{"compound": "Ge4Bi3SbTe10", "space_group": "Pm", "method": "rev-vdW-DF2", "average volume per atom [Å3/atom]": 33.9}
{"compound": "Nd2V2O7", "space_group": "Fd-3m", "method": "PBEsol", "theoretical band-gap energy [eV]": 0.00}
{"compound": "Sr2ZrRuO6", "space_group": "P4/mmm", "method": "PBE", "cell parameter a [Å]": 4.083, "c [Å]": 8.132, "ρ_calc [g/cm^3]": 5.679, "nearest-neighbor distance averaged over all atoms [Å]": 2.176}
{"compound": "Al2NP", "space_group": "R3m", "method": "PBEsol", "remark": "doubtful: the k-mesh, or the interpolation on it, may be too coarse", "arithmetic mean of the Voigt and Reuss shear moduli [GPa]": 37.05, "E_VRH [GPa]": 98.87, "stiffness matrix element C11 [GPa]": 127.5, "stiffness matrix element C12 [GPa]": 54.94, "stiffness matrix element C13 [GPa]": 83.21, "stiffness matrix element C33 [GPa]": 271.9}